First-principles data

PBEsol gives Th2P2SeS (#11) (at 2 GPa) an electronic DOS in a window of about ±0.4 eV centered on the Fermi energy of 0.299 states/eV per atom.

optB88-vdW gives ZrPtNi2Si4 (Pm) (+3% shear strain between [010] and [001]) a calculated band gap of 0.00 eV.

HSE06@PBE predicts that B3As2Sb (P3m1) (-0.8% uniaxial strain along [0001]) has a calculated band gap of 1.32 eV.

rigid-ion Morse (force field) predicts that ZrO2 (P42/nmc) (+1% biaxial strain in the (110) plane) (remark: doubtful) has an E_strained − E_unstrained of 5.018 meV atom⁻¹ and a mean in-plane stress σ∥ (positive = tensile) of 7.186 GPa.

optB88-vdW gives Cs2NaInCl6 (Fm-3m) (+1.6% biaxial strain in the (001) plane) a mean atomic volume of 30.2 A^3/atom.

PBE predicts that CuZn2O3 (#5) has an electronic DOS in a window of about ±0.4 eV centered on the Fermi energy of 0.582 states/eV per atom and a largest atomic spin magnetic moment of 0.000 μ_B.

PBEsol gives Nb2AsP (#9) (+1.6% biaxial strain in the (001) plane) an E_strained − E_unstrained of 8.507 meV atom⁻¹ and a mean in-plane stress σ∥ (positive = tensile) of 5.522 GPa.

PET-MAD-S 1.6 (machine-learned potential) gives PbGe (#186) a formation energy per atom of 0.25 eV/atom.

PBE0 predicts that HfZr2TiO8 (#35) has a calculated Eg^dir of 4.979 eV.

PBEsol predicts that an atomically thin sheet of CuNiO4 (+2% biaxial strain in its plane) has a work function φ of 7.56 eV.

LDA predicts that CsRbFe4As4 (#65) (-2.4% biaxial strain in the (100) plane) has a net magnetization of 0.33 Bohr magnetons per atom.

PBE gives cubic Na3PSe4 (remark: doubtful) a static dielectric constant of 12.8.

PBEsol predicts that SnSi4Ge5 (Cm) (+2.4% uniaxial strain along [001]) has an E_strained − E_unstrained of 5.723 meV atom⁻¹ and a uniaxial stress σ (positive in tension) of 3.403 GPa.

HSE06 predicts that InAlSb2 (#46) (remark: doubtful: it includes the strain energy of another functional's geometry) has a ΔE relative to the F-43m configuration of -4.042 meV atom⁻¹.

PBEsol gives MgCaZnO3 (#156) an electron effective mass of 0.29 m0.

HSE06@PBE predicts that GeSi2N4 (#6) (+2.4% biaxial strain in the (001) plane) has a calculated band gap of 4.82 eV.